DFT results

We ran r2SCAN with half a core hole on the O atom (of those within 4 Å) whose 1s level changes most at an O vacancy (charge +2) in amorphous Ga-Zn oxide (Ga:Zn = 5:1) (remark: such values missed their lab check; a learned potential made the glass; some sites include a lasting rearrangement of the glass) and found that its 1σ spread in the O K-edge centroid shift across 35 sites is 0.33 eV, its ⟨ΔE_centroid⟩ (O K-edge XAS, same atom with defect minus without, mean over the 6 sites bonded to 2 Ga and 1 Zn) is -0.02 eV, its average defect-induced shift in the spectral centroid of the O K edge, same atom with and without the defect, for the 20 absorbing sites bonded to 3 Ga is -0.19 eV and its ⟨ΔE_centroid⟩ (O K-edge XAS, same atom with defect minus without, mean over the 5 sites bonded to 3 Ga and 1 Zn) is -0.06 eV. We ran r2SCAN with a full core hole on the O atom (of those within 4 Å) whose 1s level changes most at an O vacancy (charge +2) in InGaZnO4 in a low-density amorphous state at 5.53 g/cm³ (remark: such values missed their lab check; a learned potential made the glass; some sites include a lasting rearrangement of the glass) and found that its 1σ spread in the O K-edge centroid shift across 33 sites is 0.22 eV, its ⟨ΔE_centroid⟩ (O K-edge XAS, same atom with defect minus without, mean over the 3 sites bonded to 1 Ga and 3 Zn) is -0.34 eV, its ⟨ΔE_centroid⟩ (O K-edge XAS, same atom with defect minus without, mean over the 5 sites bonded to 2 In and 1 Ga) is 0.02 eV, its centroid shift of the O K-edge X-ray absorption, same atom with versus without the defect, mean over 3 sites bonded to 2 In, 1 Ga and 1 Zn is -0.18 eV, its centroid shift of the O K-edge X-ray absorption, same atom with versus without the defect, mean over 4 sites bonded to 1 In, 1 Ga and 1 Zn is -0.20 eV and its centroid shift of the O K-edge X-ray absorption, same atom with versus without the defect, mean over 4 sites bonded to 1 In, 1 Ga and 2 Zn is -0.16 eV.